## CH3CH2I on N(CH3)2/Mo(110) at a precoverage of 4.5 N(CH3)2/nm², 1.12 nm² cell
RPBE//rev-vdW-DF2 results
remark: the same calculation in rev-vdW-DF2 missed its lab check on clean surfaces; the program warned about an electronic state; the layer rearranges into a higher form than its reference, and a lower one may exist
binding energy to the surface (negative if bound): 0.66 eV
adsorption energy relative to that on the clean surface (positive = destabilized): 1.21 eV

## COOH adsorbed on Ru(0001) precovered with 9.8 O per nm², 1.02 nm² cell
RPBE//rev-vdW-DF2 results
remark: the same calculation in rev-vdW-DF2 missed its lab check on clean surfaces
E_form (ref. H2O(g), CH4(g), H2(g)): 2.39 eV
adsorption energy relative to that on the clean surface (positive = destabilized): 0.52 eV

## amorphous InZnO_x (In/Zn = 2/1), O atom (bonded to 4 In; 3.53 Å from the defect) (the higher in coupling of 2 such) at interstitial H (charge +1; as a hydroxyl; nearest metals In at 2.6 Å, In at 2.7 Å, In at 2.8 Å, In at 2.9 Å and In at 3.0 Å)
r2SCAN results
remark: such values missed their lab check; a learned potential made the glass
¹⁷O C_Q: 2.82 MHz
asymmetry ηQ of the quadrupole coupling tensor: 0.48

## AuSn (P6_3/mmc, #194), NiAs-type structure, in shear on (0001) along [2-1-10], other stresses relaxed
r2SCAN results
lowest phonon frequency on a small supercell's q-grid at shear strain γ = 14% (zone-center acoustic modes omitted, negative for an unstable mode): 0.82 THz